Simulation summary

Compound; Symmetry; Functional; ΔEf [eV per atom]
Sc2Pt2Al; C2/c; DFT (r2SCAN); -1.19
AuCu6Pd5; Immm, No. 71; DFT (r2SCAN); -0.14